## (101) surface of α-cristobalite SiO2 with 4.9 Q³ silanols/nm², band of the Si-O stretch of OH bonded to Si (mixed with the bend of OH bonded to Si; motion of the slab's own bonds; the lower in wavenumber of 2 such; 2 modes per cell) at the reacting site after the step O-HfBr3* + H2O → O-HfBr2(OH)* + HBr (earlier: HfBr4 binds at O-H and loses Br as HBr), cell area 1.6 nm²
PBEsol results
remark: not checked against measurements; the product may have lower forms
infrared intensity (per cell, field normal to the surface): 93 km/mol